Calculated properties

formula, system, method, remark, energy relative to the wurtzite phase [meV per formula unit]
rock-salt GaN co-doped with 12.5 at.% Be and 12.5 at.% Sn (cation basis), "no applied stress, one SQS realization with cell contents Ga36Be6Sn6N48", PBEsol, the same calculation in r2SCAN+rVV10 missed its lab check, 726.6